Simulation summary

r2SCAN predicts that LiRhH2 (P4/mmm, No. 123) has a volume of 8.3 Å³ per atom.
r2SCAN+rVV10 predicts that LiInSiTe4 (I-4, No. 82) has a density of 4.92 g/cm³, an energy above competing phases of 9 meV/atom and a cohesive energy of 3.19 eV/atom.
r2SCAN gives Lu2UO6 (Immm, No. 71) a volume of 12.0 Å³ per atom.
r2SCAN+rVV10 predicts that K2TlTaS4 (P21, No. 4) (NM calculation) has a theoretical least direct gap of 2.85 eV.
r2SCAN, from the Fermi surface gives Zr3AsSe3 (Pm-3m) a mean plasma frequency of 4.74 eV.
PBEsol gives NiCu5Al6 (P-3m1, No. 164) (compare: mixture) a volume in PBEsol of 12.65 Å³ per atom and a formation energy in PBEsol of -0.264 eV per atom.
PBEsol predicts that Th2RuN2 (I4/mmm) has a volume of 16.2 Å³ per atom.
r2SCAN gives WGaAl4 (P6322, No. 182) a resistivity at 300 K of 11.3 μΩ cm.